First-principles data

β-Ga2O3 in C2/m, Be on Ga's site next to Ca on Ga's site, charge -1, spin 1/2, on the Ga site with 4 O at a mean 1.84 Å and the Ga site with 6 O at a mean 2.00 Å, about C1 symmetry, nucleus: O with 1 Be at 1.63 Å and 2 Ga at 1.84 to 1.93 Å, 2.41 Å from the atom with the most spin by hybrid DFT (HSE06) -> ¹⁷O A-tensor eigenvalue of smallest magnitude -1.47 MHz, ¹⁷O principal hyperfine coupling constant (middle by magnitude) -1.62 MHz, principal component of A(¹⁷O) with the largest absolute value -55.7 MHz, A_iso^core(¹⁷O) 15.1 MHz
alpha-alumina, H_i-Hf_Al associate, charge -1, spin 1/2, about C1 symmetry, nucleus: O with 3 Al at 1.81 to 1.91 Å and 1 Hf at 2.09 Å, 2.09 Å from the atom with the most spin by hybrid DFT (HSE06) -> ¹⁷O A-tensor eigenvalue of smallest magnitude 6.50 MHz, ¹⁷O principal hyperfine coupling constant (middle by magnitude) 8.03 MHz, principal component of A(¹⁷O) with the largest absolute value -8.91 MHz, A_iso^core(¹⁷O) 2.66 MHz
orthorhombic hafnium oxide in No. 29, Si_Hf-Si_Hf associate, charge -1, spin 1/2, about C1 symmetry, nucleus: O with 3 Hf at 2.05 to 2.19 Å, 2.74 Å from the atom with the most spin by hybrid DFT (HSE06) (remark: this charge is never the stable one; the electron may be partly the host's own) -> ¹⁷O A-tensor eigenvalue of smallest magnitude -16.3 MHz, ¹⁷O principal hyperfine coupling constant (middle by magnitude) -16.4 MHz, principal component of A(¹⁷O) with the largest absolute value -26.1 MHz, A_iso^core(¹⁷O) 2.08 MHz
HfZrO4 in Pc, F on O's site next to Y on Hf's site, polar orthorhombic phase, Hf and Zr in alternate (001) planes, charge +1, spin 1/2, on the O site with 2 Hf and 1 Zr at a mean 2.11 Å, about C1 symmetry, nucleus: O with 2 Zr at 2.09 to 2.16 Å and 1 Hf at 2.16 Å, 2.73 Å from the atom with the most spin by hybrid DFT (HSE06) (remark: a lower, rearranged state exists) -> ¹⁷O A-tensor eigenvalue of smallest magnitude 0.11 MHz, ¹⁷O principal hyperfine coupling constant (middle by magnitude) -0.14 MHz, principal component of A(¹⁷O) with the largest absolute value -19.3 MHz, A_iso^core(¹⁷O) 5.35 MHz
monoclinic zirconia in No. 14, Hf_Zr-C_O associate, charge +1, spin 1/2, on the O site with 3 Zr at a mean 2.09 Å, about C1 symmetry, nucleus: O with 2 Zr at 2.06 to 2.11 Å and 1 Hf at 2.08 Å, 2.77 Å from the atom with the most spin by hybrid DFT (HSE06) -> ¹⁷O A-tensor eigenvalue of smallest magnitude -7.17 MHz, ¹⁷O principal hyperfine coupling constant (middle by magnitude) -7.25 MHz, principal component of A(¹⁷O) with the largest absolute value -19.1 MHz, A_iso^core(¹⁷O) 3.04 MHz